Calculated properties

| Compound | System | Functional | Remark | Result |
|---|---|---|---|---|
| Cl_O defect in a-In-Zn-O (In/Zn = 1/2) | Fermi level at the conduction band edge, reference states ½Cl2 and ½O2, oxygen site with original nearest neighbors Zn (1.88 Å) and In (2.03, 2.05 Å) | HSE06 | a learned potential made the glass; not checked against measurements; one site in one model; the ion has left its site, so it's more like an interstitial near a neutral vacancy; includes a lasting rearrangement of the glass | formation energy of the defect in the -1 charge state 2.57 eV |
| H/Si(001)-(2×1) surface | reaction SiH3CH3(g) + H* → SiH2CH3* + H2(g) (exchange with a surface group; the two bonds swap partners) at a surface Ge atom next to Ge, periodic cell with a 2.36 nm² cross section | HSE06-D3(BJ)//r²SCAN+rVV10 | its k-points omit Γ, so the gap may be too wide | calculated electronic gap of the thin slab model with its surface states prior to the reaction step 2.42 eV; highest occupied level of the slab relative to the vacuum level before the reaction -5.62 eV; slab LUMO energy relative to vacuum before the reaction step -3.20 eV; calculated E_gap (thin slab, incl. surface states, TS) 1.77 eV; calculated electronic gap of the thin slab model with its surface states following the reaction and release of any volatile product 2.42 eV; highest occupied orbital energy E_HOMO of the reacted slab (vacuum level at zero, any gaseous product desorbed) -5.49 eV |
| disordered RuO2 layer on Ru(0001), with 3.8 OH per nm² (a model of ruthenium's native oxide) | lateral cell area: 1.57 nm² | r²SCAN+rVV10 | one patch of a glass that a learned potential made; the reference surface relaxed to a lower form | Φ 5.55 eV |
| gaseous isopropoxodimethylaluminium (AlMe2(OiPr)) | Al atom (bonded to O and 2 C), isolated gas-phase molecule | RPBE ΔSCF on r²SCAN+rVV10 geometries | its lab check passed, but lacked some of these elements | Al 2p3/2 chemical shift referenced to the aluminum atom bonded to 3 Cl in the free AlCl3 molecule -3.05 eV |